When a C atom (bonded to H and C, and to O of the surface) of intact adsorbed C2H2 on hydroxylated monoclinic HfO2(-111) surface (2.3 terminal OH/nm², 2.3 bridging OH/nm²) (surface coverage 0.76 nm⁻²) is calculated with HSE06 ΔSCF on r2SCAN+rVV10 geometries (remark: its lab check passed, but had no case like this; a bond of the surface opens), the E_B(C 1s) (adsorbate-free surface E_vac = 0, calibrated to one experimental line) is 290.56 eV. We ran r2SCAN molecular dynamics on one impact of a neutral 25 eV Ar atom on amorphous SiO2 with 1.4 free OH per nm² (incident along the normal, aimed at a point 0.1 Å from the highest Si atom, on a line that passes 1.28 Å from O at the top and 1.96 Å from H 0.1 Å above the top, slab at 0 K) (remark: not checked against measurements; the total energy wasn't well conserved; one trajectory, not a mean; a learned potential made the glass) and found that its Ar kinetic energy after reflection is 3.37 eV and its percentage of initial kinetic energy retained by the reflected argon is 13.5 %. We ran DD-PBE0 on HSE06 geometries on the vacancy-silicon pair (V_O–Si_Zr) in m-ZrO2 (charge +1, spin 1/2, on the O site with 3 Zr at a mean 2.09 Å, about C1 symmetry, nucleus: Zr with 6 O at 2.04 to 2.35 Å, 3.82 Å from the atom with the most spin) (remark: hardly checked against measurements for such a metal; this charge is never the stable one; the orbital term is left out, and may be large; the isotropic part lacks core polarization) and found that its axial hyperfine parameter b of ⁹¹Zr (defined by A∥ = a + 2b) is -12.2 MHz. When Al–I bond cleavage in surface-bound Al(CH3CH(CH2)CH3)2I, giving adsorbed Al(CH3CH(CH2)CH3)2 and adsorbed I, on Al/Cu-terminated η2-CuAl(001) (lattice axes b < c < a) is calculated with harmonic transition-state theory on rev-vdW-DF2 (remark: this method missed its lab check on barriers), the log₁₀ of the forward rate constant k_f (s⁻¹) at 200 °C is 11.0, the log₁₀ of the forward rate constant k_f (s⁻¹) at 300 °C is 11.4, the log₁₀ of the forward rate constant k_f (s⁻¹) at 400 °C is 11.6, the log10 of the site-normalized backward rate constant in s⁻¹ at unit coverages, 300 °C is 10.8 and the log10 of the reactive sticking coefficient at 300 °C is 0.0. When magnesium incorporated on the silicon sublattice (Mg_Si) in zinc-blende SiC (net magnetization 2 μB (q = 0), 1 μB (q = -1)) is calculated with HSE06 (remark: such values missed their lab check), the Franck–Condon shift d_FC in charge state 0, from the geometry of charge state -1 is 0.30 eV, the Huang–Rhys factor in charge state 0, starting from the geometry of charge state -1 is 5.4, the accepting-mode phonon energy ħΩ for charge state 0, along the 0/-1 configuration coordinate is 46 meV, the Franck–Condon shift d_FC in charge state -1, from the geometry of charge state 0 is 0.38 eV, the Huang–Rhys factor in charge state -1, starting from the geometry of charge state 0 is 5.3 and the accepting-mode phonon energy ħΩ for charge state -1, along the 0/-1 configuration coordinate is 65 meV. When the calcium-calcium pair (Ca_La–Ca_La) in rhombohedral AlLaO3 (lowest-energy structure taken separately for each charge) is calculated with HSE06 (remark: rough, as the host's stress is far from linear; the supercell may bias an open shell's anisotropy; not checked against measurements), the CTL (0/-1) referenced to the valence band edge, cell volume changed hydrostatically by -1.5% is 0.669 eV, the CTL (0/-1) referenced to the valence band edge, cell volume changed hydrostatically by +1.5% is 0.803 eV, the CTL (0/-1) referenced to the valence band edge, +2% in-plane biaxial strain on (001) is 0.689 eV, the thermodynamic transition level (0/-1) relative to the valence band maximum, uniaxial stress along [100] giving -1% strain, energetically preferred orientation is 0.690 eV and the thermodynamic transition level (0/-1) relative to the valence band maximum, uniaxial stress along [100] giving +1% strain, energetically preferred orientation is 0.714 eV. We ran HSE06 on tungsten incorporated on the aluminum sublattice (W_Al) in AlN (charge +1, spin 1, about C3v symmetry, nucleus: N with 4 Al at 1.86 to 1.90 Å, 4.23 Å from the atom with the most spin, mean of 6 alike) and found that its smallest-magnitude principal value of the ¹⁴N hyperfine tensor is 0.38 MHz, its ¹⁴N HFC principal value A_ii (second largest in magnitude) is 0.42 MHz, its principal ¹⁴N hyperfine coupling constant of largest magnitude is 0.72 MHz and its core-polarization correction to the ¹⁴N Fermi-contact hyperfine coupling is -0.04 MHz. When the cobalt-gallium pair (Co_i–Ga_Si) in Si (charge 0, spin 1, about C3v symmetry, nucleus: Co with 1 Ga at 2.43 Å and 9 Si at 2.45 to 2.76 Å, part of the defect and with the most spin) is calculated with r2SCAN on HSE06 geometries (remark: transition-metal guests' couplings missed their lab check; the orbital term is left out, and may be large; in a test radical the isotropic part was over 25% off the all-electron value), the A_iso(⁵⁹Co) is -97.9 MHz and the axial part (A_∥ − A_iso)/2 of the ⁵⁹Co hyperfine coupling is 8.10 MHz. We ran transition-state theory with Eckart tunneling on ωB97M-V//ωB97X-D3(BJ) on the vapor-phase conversion of Si(OCH3)4 and NH2 into Si(OCH2)(OCH3)3 and NH3 by an abstraction mechanism and found that its high-pressure-limit log₁₀(reaction efficiency per collision) at 100 °C is -7.0, its high-pressure-limit log₁₀(reaction efficiency per collision) at 200 °C is -6.5, its high-pressure-limit log₁₀(reaction efficiency per collision) at 300 °C is -6.1 and its high-pressure-limit log₁₀(reaction efficiency per collision) at 400 °C is -5.7. We ran r2SCAN+rVV10 on Sb2Te3 [R-3m] (tetradymite structure, tensile strain along [0001], remaining stress components zero) and found that its ΔV/V_0 at 1% tensile strain is 0.6 %, its ΔV/V_0 at 2.5% tensile strain is 1.7 %, its ΔV/V_0 at 5% tensile strain is 3.5 %, its ΔV/V_0 at 7.5% tensile strain is 5.5 %, its ΔV/V_0 at 8.8% tensile strain is 6.6 % and its ΔV/V_0 at 10% tensile strain is 7.8 %. We ran RPBE-D3//r2SCAN+rVV10 on SiMe3(NMe2) adsorbed on bare anatase TiO2(001) (coverage 0.78 × 10¹⁴ cm⁻², molecular state) (remark: not checked against measurements; the clean slab may have lower forms; the real surface's reconstruction is left out) and found that its adsorption energy (negative if bound) is -1.84 eV. We ran r2SCAN on an O atom (bonded to 2 In and 1 Ga; to 3 In and 1 Ga without the defect; 3.72 Å from the defect) at interstitial H (charge +1; as a hydroxyl; nearest metals In at 2.5 Å, In at 2.6 Å, In at 2.7 Å, Ga at 2.8 Å and Ga at 2.8 Å) in amorphous oxide of In and Ga in the atomic ratio 1:1 (remark: such values missed their lab check; a learned potential made the glass; includes a lasting rearrangement of the glass) and found that its ¹⁷O QCC (C_Q) is 2.90 MHz and its electric field gradient asymmetry parameter is 0.23. We ran DD-RSH-CAM on Cl on Ge's site in diamond-cubic Ge [Fd-3m] (remark: an unsure finite-size correction; a charge may not be stable; not converged with the cell's size; this method missed its lab check on levels) and found that its ZPL energy for electron capture by the 0 charge state is 0.42 eV. When a Ga atom (bonded to 4 O; 2.74 Å from the defect) at an O vacancy (charge +2; the missing O was bonded to 2 Ga; nearest metals Ga at 1.6 Å, Ga at 2.7 Å, Zn at 2.8 Å, Ga at 3.1 Å and In at 3.5 Å) in amorphous multicomponent oxide with In, Ga and Zn cations in a mole ratio of 1:3:2 is calculated with LAK on r2SCAN geometries (remark: such values missed their lab check; a learned potential made the glass; includes a lasting rearrangement of the glass), the ⁷¹Ga quadrupolar coupling constant C_Q is -7.8 MHz. When C on N's site next to a vacancy of N in β-Si3N4 [P63/m] (on the N site with 3 Si neighbours at a mean 1.73 Å and the N site with 3 Si neighbours at a mean 1.74 Å, net spin 0 μB at charge +2 and 1 μB at charge +1, in a metastable form at charge +1) is calculated with HISS (remark: one charge is never the lowest (negative U); such values missed their lab check), the Franck–Condon shift d_FC in charge state +2, from the geometry of charge state +1 is 1.83 eV, the Huang–Rhys factor in charge state +2, starting from the geometry of charge state +1 is 55, the accepting-mode phonon energy ħΩ for charge state +2, along the +2/+1 configuration coordinate is 30 meV, the Franck–Condon shift d_FC in charge state +1, from the geometry of charge state +2 is 2.08 eV, the Huang–Rhys factor in charge state +1, starting from the geometry of charge state +2 is 52 and the accepting-mode phonon energy ħΩ for charge state +1, along the +2/+1 configuration coordinate is 37 meV. When an In atom (bonded to 6 O; to 5 O without the defect; 3.80 Å from the defect) at an O vacancy (charge 0; the missing O was bonded to 4 In; nearest metals In at 1.4 Å, In at 2.0 Å, In at 2.4 Å, In at 2.5 Å and Zn at 3.3 Å) in amorphous oxide of In and Zn in the atomic ratio 1:1 is calculated with LAK on r2SCAN geometries (remark: such values missed their lab check, which had only other elements; a learned potential made the glass; the sign means little, as η is near 1), the C_Q(¹¹⁵In) is 173 MHz.